crystal	space group	system	functional	remark	result
CdRb2O2	I4/mmm	-	HSE06	-	calculated energy gap 2.99 eV
MoRuIrSi3	Pmm2	-	BEEF-vdW	-	DOS near EF (about ±0.4 eV) 0.484 states/eV per atom
La2PSe	R-3m	-	PBEsol	-	DOS near EF (about ±0.2 eV) 0.392 states/eV per atom; mean carrier speed at the Fermi energy 6.092 10⁵ m/s; shear modulus (VRH average) 42.47 GPa; Hill-averaged Young's modulus 107.8 GPa; elastic constant C11 133.0 GPa; elastic constant C12 41.31 GPa
KCsS	P4/nmm	-	LDA	-	harmonic mean of the directional hole effective masses 1.725 m_e
Zr3TiO8	P-43m	+0.8% biaxial strain in the (001) plane	AM05	-	energy relative to the unstrained structure 1.582 meV per atom; average in-plane normal stress (+ tensile, − compressive) 3.275 GPa
AlB2-type VB2	P6/mmm	[0001] axis strained uniaxially by -1.5%	HSE06	without LO-TO splitting	ω_max(Γ) 959 1/cm
ZnCo4	I4/m	-	PET-OMat-S (machine-learned potential)	without LO-TO splitting	ω_max(Γ) 251 1/cm
BiAcRb2S4	P2/m	under 4 GPa	HSE06	-	calculated direct band gap 2.933 eV